Task: estimate the PBEsol+DMFT result for the (10-10) La3Rh2NiSn3 surface [P-62m] (19.4 Å film).
Answer: largest lasting moment of a d shell in the paramagnet 0.054 μB, largest instantaneous moment of a d shell 1.175 μB and mass enhancement of the quasiparticles 1.065

Q: What does PBEsol+DMFT give for a neutral vacancy on the Pd sublattice in PdNi3GeSi3 [Pm] (32-atom cell)?
A: The largest lasting moment of a d shell in the paramagnet is 0.033 μB and the largest instantaneous moment of a d shell is 0.983 μB.

Q: What does PBEsol+DMFT give for CrRh4Ga3 [R-3m]?
A: The largest lasting moment of a d shell in the paramagnet is 3.690 μB and the largest instantaneous moment of a d shell is 3.882 μB.

Task: estimate the PBEsol+DMFT result for a neutral vacancy on the Sn sublattice in Tl2MnSnTe4 [I-42m] (32-atom cell) (remark: not the ground state).
Answer: largest lasting moment of a d shell in the paramagnet 4.764 μB and largest instantaneous moment of a d shell 4.791 μB

Q: What does PBEsol+DMFT give for the (110) surface of TiMnAl2 [P4/mmm] (7.8 Å film)?
A: The largest lasting moment of a d shell in the paramagnet is 3.379 μB and the largest instantaneous moment of a d shell is 3.546 μB.

Task: estimate the PBEsol+DMFT result for CoPd2Al3 [P4/mmm].
Answer: largest lasting moment of a d shell in the paramagnet 0.325 μB and largest instantaneous moment of a d shell 1.352 μB

Q: What does PBEsol+DMFT give for a neutral vacancy on the C sublattice (site 2 of 4) in Hf7TiC8 [P4/mmm] (32-atom cell)?
A: The largest lasting moment of a d shell in the paramagnet is 0.000 μB and the largest instantaneous moment of a d shell is 1.477 μB.

Task: estimate the PBEsol+DMFT result for MnNi6Cd [P4/mmm].
Answer: largest lasting moment of a d shell in the paramagnet 3.447 μB and largest instantaneous moment of a d shell 3.630 μB